DFT results

extra O atom at an interstitial site near the amorphous HfO$_{2}$/amorphous Al$_{2}$O$_{3}$ interface, 1.5 Å from interface 1 in a-Al$_{2}$O$_{3}$, bonded to 2 O for q = +2 and to 2 Al + 1 Hf for q = -2
functional: HSE06
remark: one site in one model; a metastable level; the glass itself may hold the carrier; this method missed its lab check; includes rebonding
unrelaxed trap level (+1 → 0, initial-state geometry) above the valence band top of amorphous HfO$_{2}$: 3.01 eV
relaxation energy after the vertical transition from charge +1 to 0: 2.94 eV
1D configuration coordinate offset ΔQ, charge states +1/0: 7.9 amu^½ Å

W on Hf's site near the interface of amorphous HfO2 on amorphous SiO2, 0.3 Å into the amorphous HfO2 from interface 2, at a site bonded to 7 O
functional: HSE06
remark: one site in one model; not converged with the cell's size; this method missed its lab check; includes rebonding
unrelaxed trap level (+1 → 0, initial-state geometry) above the valence band top of amorphous HfO$_{2}$: 4.81 eV
relaxation energy after the vertical transition from charge +1 to 0: 1.57 eV
unrelaxed trap level (0 → +1, initial-state geometry) above the valence band top of amorphous HfO$_{2}$: 1.88 eV
relaxation energy after the vertical transition from charge 0 to +1: 1.37 eV
1D configuration coordinate offset ΔQ, charge states +1/0: 15.5 amu^½ Å